DFT results

Formula; Symmetry; System; Functional; Remark; Formation energy [eV]
Ru3PtNi3Ge4; P3m1; neutral ruthenium-on-germanium antisite defect (8-fold site), pure-element reservoirs, 33-atom supercell; hybrid DFT (HSE06); doubtful: it includes the strain energy of another functional's geometry; 2.17